When a surface Hf atom (bonded to 6 O; 2.1 Å below the surface's top heavy atom; one of 3 alike) of hydroxylated m-HfO2(-111) with 2.3 terminal OH, 2.3 bridging OH and 2.3 H2O per nm² is calculated with HSE06 ΔSCF on r²SCAN+rVV10 geometries (remark: its lab check passed, but had no case like this; less sure for a transition metal in a compound), the Hf 4f7/2 core-level shift with respect to the substrate line is 0.30 eV.
When a Hf atom (in C11H24HfN3; bonded to 3 N and 5 C, and to O of the surface) of reacted HfCp(NMe2)3 (turned into C11H24HfN3 (with H from the slab, on O)) on OH-terminated amorphous SiO2 (4.1 OH nm⁻²) (surface coverage 0.69 nm⁻²) is calculated with HSE06 ΔSCF on r²SCAN+rVV10 geometries (remark: not checked against measurements; one small patch, and a learned potential made the glass; the surface is metastable, as it has a lower form; other products may be lower; less sure for a transition metal in a compound), the Hf 4f7/2 core-electron binding energy shift (ΔCEBE) from Hf attached to 3 N and 5 C in gaseous (C5H5)Hf[N(CH3)2]3 is 0.77 eV.